DFT results

[r²SCAN with HSE06 band edges] monoclinic La2AgP2O (space group No. 12), Cl_O, defect formation energy minimized over growth conditions (remark: further charges may be stable): formation energy with Fermi level at valence band top (charge +1) = 1.44 eV
[r²SCAN shifted to the HSE06 gap] SrPdPtO6 (space group P312): refractive index at 589 nm = 0.79